Computed values

[HSE06] wurtzite AlN (P63mc), Ru on Al's site, charge +2, spin 1/2, about Cs symmetry, nucleus: N with 1 Ru at 1.86 Å and 3 Al at 1.96 to 2.01 Å, 1.86 Å from the atom with the most spin: smallest-magnitude principal value of the ¹⁴N hyperfine tensor = -4.35 MHz, intermediate-magnitude principal value of the ¹⁴N hyperfine tensor = -5.78 MHz, largest-magnitude principal value of the ¹⁴N hyperfine tensor = 12.3 MHz, part of the ¹⁴N hyperfine constant a_iso due to core-electron spin polarization = -4.62 MHz
[HSE06] GaN (gallium nitride), As_N–Ca_Ga pair, charge +2, spin 1/2, about C1 symmetry, nucleus: N with 3 Ga at 1.89 to 1.94 Å and 1 Ca at 2.17 Å, 3.13 Å from the atom with the most spin: smallest-magnitude principal value of the ¹⁴N hyperfine tensor = 4.63 MHz, intermediate-magnitude principal value of the ¹⁴N hyperfine tensor = 4.69 MHz, largest-magnitude principal value of the ¹⁴N hyperfine tensor = 17.4 MHz, part of the ¹⁴N hyperfine constant a_iso due to core-electron spin polarization = -4.19 MHz